Simulation summary

* wurtzite cadmium(II) sulfide, lithium at the cadmium position (Li$_\text{Cd}$): HSE06 (remark: not checked against measurements) max. stable charge state q 1 e, lowest stable charge state -1 e
* initially bare amorphous HfO2, after adsorbing 10.0 HBr per nm², removal of one surface atom as H2O(g), 1.20 nm² cell: HSE06//r2SCAN+rVV10 (remark: not checked against measurements; a rebuilt layer, which a real surface needn't reach; an upper bound; one patch of a glass that a learned potential made) lowest-energy removal cost among the sites examined, any ligands taken off the surface 1.07 eV
* α-aluminium oxide (R-3c), tungsten in an interstitial position (W$_\text{i}$), charge +1, spin 1/2, about Ci symmetry, nucleus: Al with 6 O at 1.83 to 1.98 Å, 3.69 Å from the atom with the most spin, mean of 2 alike: DD-PBE0 on HSE06 geometries (remark: the sign means little, as η is near 1) aluminum-27 nuclear quadrupole coupling eQV_zz/h 3.07 MHz
* B at the (11-24)[1-100] symmetric tilt grain boundary in hcp Ru, most stable interstitial site, one solute atom per 0.65 nm²: r2SCAN (remark: this method missed its lab check) E$_{seg}$ vs. interstitial solute in bulk Ru (E$_{seg}$ < 0: segregation favored) -2.31 eV
* gas-phase reaction ZnH(SH) → ZnH + SH: ωB97M(2)//PBE0-D3(BJ) (remark: not checked against measurements) bond-breaking enthalpy at 298 K 364.3 kJ/mol
* cubic metallic rhodium (Rh) (Fm-3m), [100] compression with full transverse and shear relaxation: RPBE (remark: past the first instability in r2SCAN) compressive Cauchy stress at a compressive strain of 12% 28.0 GPa, compressive Cauchy stress at a compressive strain of 12.5% 28.1 GPa, compressive Cauchy stress at a compressive strain of 13% 28.0 GPa, compressive Cauchy stress at a compressive strain of 13.5% 27.5 GPa, compressive Cauchy stress at a compressive strain of 14% 26.9 GPa
* clean, distorted cubic TaN(100) surface, Cl atom (bonded to Al) of intact adsorbed AlCl3, surface coverage 0.65 nm⁻²: r2SCAN+rVV10 (remark: the thin slab distorts; the surface is metastable, as it has a lower form) r(Cl-Al) 2.09 Å, height relative to the topmost heavy atom of the surface before adsorption 3.7 Å
* atomic F adsorbed on Si0.5Ge0.5(100)-(2×1), with one Cl on each dimer atom, coverage of 0.82 nm⁻²: ωB97M-V//r2SCAN+rVV10 (remark: not checked against measurements; one random arrangement of the alloy; a bond of the surface opens) energy of adsorption, negative when adsorption is favorable -4.00 eV, adsorption energy E$_{ads}$, with ½ E(F$_{2}$) as the adsorbate reference -3.18 eV
* hexagonal titanium (Ti) (P6$_{3}$/mmc), nitrogen in an interstitial position (N$_\text{i}$), N at its preferred site, with 6 Ti in its coordination shell: r2SCAN (remark: rough, from a coarse k-mesh) relaxation volume 4.9 Å3
* diamond cubic Si (Fd-3m), vacancy of Si next to interstitial O, in its lowest form at each charge: DD-r2SCAN lowest principal value of the force dipole tensor at defect charge q = -1, Fermi level at the top of the valence band (positive when it dilates the crystal) -16.7 eV, second-largest principal value of the elastic dipole tensor P$_{ij}$ at q = -1 with the Fermi level at the valence band edge (positive sign for expansion) -5.5 eV, largest eigenvalue of the defect force-dipole tensor at charge -1, with the Fermi level at the valence band edge (positive when the defect expands the lattice) 1.4 eV
* thermal ALD of Ni2Si on Ni-terminated δ-Ni2Si(100) (axes b < a < c) from Ni(CO)4, then Si2H6, doses: 10 Pa for 2 s then 100 Pa for 10 s, with 5 s purges: a mean-field microkinetic model on optB88-vdW//rev-vdW-DF2 (worse than guessing on published processes) (remark: this model missed its lab check; growth from the precursor alone may be false; the model has no sink for the precursor's carbon, so any that stays limits growth; saturation is unsure, as dense layers rebuild the surface; unlimited, CVD-like growth from an endless supply of gas, off the film's composition, with solid C favoured) net areal density of Ni atoms added per cycle at 100 °C 6400 atoms/nm², net areal density of Si atoms added per cycle at 100 °C 5200 atoms/nm², net areal density of Ni atoms added per cycle at 200 °C 150000 atoms/nm², net areal density of Si atoms added per cycle at 200 °C 300000 atoms/nm², net areal density of Ni atoms added per cycle at 300 °C 170000 atoms/nm², net areal density of Si atoms added per cycle at 300 °C 340000 atoms/nm²
* gas-phase ligand-exchange reaction RhCl(CO)$_{2}$ + Zn(C$_{2}$H$_{5}$)$_{2}$ → Rh(C$_{2}$H$_{5}$)(CO)$_{2}$ + Zn(C$_{2}$H$_{5}$)Cl: PW6B95-D3(BJ) on a saddle from the learned potential OrbMol-v2 (remark: not checked against measurements; DFT didn't confirm this saddle) electronic energy of the transition state for step 2 of 2 on the singlet pathway relative to the separated reactants -166.3 kJ/mol
* bulk GaAs (F-43m) in which Ge substitutes for 6.25% of the Ga (N_Ge = 1.4×10²¹ cm⁻³), periodic charge-neutral doping, pristine r2SCAN lattice constants, SOC not included: LAK on r2SCAN geometries (remark: not checked against measurements) electron–dopant scattering potential (rms matrix element × cell volume) for states 1.11 Å⁻¹ apart and 0.41 eV from the band edge 91 eV Å³
* amorphous In-Zn-O with In:Zn = 1:3, O atom (bonded to 1 In and 3 Zn; 3.50 Å from the defect) at an O vacancy (charge 0; the missing O was bonded to 1 In and 3 Zn; nearest metals Zn at 1.7 Å, In at 1.9 Å, Zn at 2.1 Å, Zn at 2.4 Å and Zn at 3.2 Å): r2SCAN (remark: not checked against measurements; a learned potential made the glass; it may ionize in a larger cell; with the core hole its sign may differ) initial-state O 1s binding energy relative to the average for oxygen in the defect-free film -0.20 eV, initial-state ΔBE(O 1s) vs. the same atom without the defect -0.11 eV
* beta-Ga2O3 (C2/m), vacancy of O next to a vacancy of O, on the O site with 3 Ga neighbours at a mean 1.91 Å and the O site with 3 Ga neighbours at a mean 1.87 Å, net spin 1 μB at charge +1 and 0 μB at charge 0, in a metastable form at charge 0: HSE06 (remark: one charge is never the lowest (negative U); the host also self-traps holes; such energies were too low in their lab check) E$_{em}$^vert (h⁺ capture, initial q = 0) 2.13 eV
* amorphous InGaZnO4 (cooled at 3 K/ps), O atom (bonded to 3 In and 1 Zn at 1.99 to 2.21 Å), defect-free, quenched sample 2: HSE06 on r2SCAN geometries (remark: such values missed their lab check; a learned potential made the glass) ¹⁷O quadrupole coupling C_Q (eQV_zz/h) -1.88 MHz
* splitting of AlH(CH$_{3}$)$_{2}$* into AlH(CH$_{3}$)* and CH$_{3}$* on the aluminum-terminated (100) face of RuAl already carrying 22.3 adsorbed ruthenium atoms per square nanometer, simulation cell of 1.07 nm² in the surface plane: harmonic transition-state theory on rev-vdW-DF2 (remark: this method missed its lab check on clean surfaces' barriers; a bond is so stretched that an adsorbate may be little more than its pieces; the program warned about an electronic state; an adsorbed state may be short-lived; it may split as it lands; the barrier may be far too high, as the path may not begin at the reactant's lowest pose; the layer is metastable; may be too fast, as any rise to the separated fragments isn't counted; further bonds break past the saddle) log10 of the forward rate coefficient in s⁻¹ at 200 °C 9.9, log10 of the forward rate coefficient in s⁻¹ at 300 °C 10.5, log10 of the forward rate coefficient in s⁻¹ at 400 °C 10.8
* Ge(100)-(2×1), with one OH and one H on each dimer, and every OH on the same side of the row, band of the symmetric C-H stretch of CH3 bonded to C (3 modes per cell) at the reacting site after the step O-H* + Hf(NEtMe)4 → O-Hf(NEtMe)3* + HNEtMe, 1.3 nm² cell: r2SCAN+rVV10 (remark: the product may have lower forms) harmonic frequency ω of the band's lowest-frequency mode 2990 1/cm, harmonic wave number of the uppermost mode in the band 3013 1/cm
* hexagonal Al5 W1 (P6$_{3}$22), missing tungsten atom (V$_\text{W}$): r2SCAN relaxation volume in a 216-site supercell 1.6 Å3
* hexagonal Al5 Ba5 Pb1 (P-6m2), relaxed using the r2SCAN functional: HSE06 mean Fermi velocity v$_{F}$ 5.80 ×10⁵ m/s
* Au2ScAl (Fm-3m): TASK (remark: not checked against measurements; the lattice has imaginary phonons at 295 K in one or more functionals) spin-summed Fermi surface area 30.2 Å⁻², mean Fermi velocity v$_{F}$ 8.98 ×10⁵ m/s, N(E$_{F}$) 0.434 states/(eV atom)
* gas-phase reaction BiCl2(NCO) → BiCl2 + NCO: CCSD(T)//PBE0-D3(BJ) (remark: not checked against measurements) bond-breaking enthalpy at 298 K 285.0 kJ/mol
* the reaction CH2CHO* + O* → CH2CO* + OH* on Mo(110): harmonic transition-state theory on RPBE//rev-vdW-DF2 log10 of the forward rate constant in s⁻¹ at 200 °C, per site at unit coverages -3.2, log10 of the forward rate constant in s⁻¹ at 300 °C, per site at unit coverages -0.3, log10 of the forward rate constant in s⁻¹ at 400 °C, per site at unit coverages 1.7, log10 of the reverse rate constant in s⁻¹ at 300 °C, per site at unit coverages 6.6
* sinoite (disilicon dinitride oxide), arsenic at the nitrogen position (As$_\text{N}$), each chemical potential set to the energy per atom of the pure element: r2SCAN with HSE06 band edges (remark: not converged with the cell's size; not checked against measurements) formation energy with the Fermi level at midgap 5.11 eV, favoured charge state with the Fermi energy at the middle of the band gap 0.00 e